Calculated properties

bare Mo(110), reaction [C4H9S]* + MoOCl4 → Cl* + [C4H9S]MoOCl3* at a full inhibitor layer of butanethiol (bound by BuSH → C4H9S* + ½ H2; 5.9 per nm²), 1.54 nm² cell by optB88-vdW//r²SCAN+rVV10 (remark: not checked against measurements) → reaction energy with the products still adsorbed, referenced to the separated reactants -1.58 eV, overall reaction energy, separated reactants to separated products 0.91 eV
bare Ru(0001), reaction MoO2Cl2 → MoOCl2* + O* at a full inhibitor layer of butylphosphonic acid (bound by BuPO3H2 → PC4H10O3* + ½ H2; 5.7 per nm²), 1.57 nm² cell by rev-vdW-DF2//r²SCAN+rVV10 (remark: not checked against measurements; includes a rearrangement of the surface; other bonds change too; the inhibitors move aside, over an unknown barrier; the reference layer relaxed to a lower form) → reaction energy with the products still adsorbed, referenced to the separated reactants -0.31 eV
hydroxylated (101) face of α-cristobalite (SiO₂) bearing 4.9 Q³ silanols per nm², etch step (*O)3TiF + HF(g) + H2O(g) → (*O)2TiF2···*OH + H2O(g) (HF adding across the Ti-O back bond, with H2O as the proton's relay; Ti in place of the reacting Si atom), simulation box with 1.63 nm² in-plane area by HSE06-D3(BJ)//r²SCAN+rVV10 with a ωB97M-V cluster correction (remark: not checked against measurements) → overall reaction energy (isolated reactants to isolated products) -0.61 eV, energy of the adsorbed products relative to the separated reactants -1.36 eV
reaction IrO(MeCp)* → Ir(MeCp)* + O* on Ir(211) by optB88-vdW//rev-vdW-DF2 (remark: this method puts whole depositions too far uphill) → energy of reaction with all species adsorbed separately -0.96 eV
elementary step CCHCHCCHO* + * → CHCCHCHC* + O* on Rh(211) by optB88-vdW//rev-vdW-DF2 (remark: not checked against measurements) → energy of reaction with all species adsorbed separately -0.24 eV